{"compound": "wurtzite GaN", "space_group": "P63mc, hexagonal", "system": "Tc substitutional on Ga, charge +2, spin 1, about C3v symmetry, nucleus: Ga with 4 N at 1.92 to 2.02 Å, 3.24 Å from the atom with the most spin, mean of 6 alike", "method": "DD-PBE0 on HSE06 geometries", "remark": "the isotropic part lacks core polarization", "⁶⁹Ga isotropic hyperfine coupling [MHz]": 28.6, "Ga-69 dipolar hyperfine constant A_dip (A∥ = A_iso + 2A_dip) [MHz]": 3.19}